Computed values

Q: What does DFT-HSE06 give for NH4Sm(C2O4)(SO4)·H2O (P2_1/c) (remark: 4f levels left out)?
A: The calculated band gap is 5.24 eV.